Calculated properties

| Crystal | Space group | Case | Functional | ⁶⁹Ga quadrupole coupling constant [MHz] | Voronoi spin population of the atom [electrons] |
|---|---|---|---|---|---|
| wurtzite GaN | P63mc | O on N's site next to a vacancy of Ga, charge -1, spin 1/2, about C1 symmetry, nucleus: Ga with 4 N at 1.92 to 1.95 Å, 1.92 Å from the atom with the most spin | PBEsol on HSE06 geometries | 10.3 | -0.001 |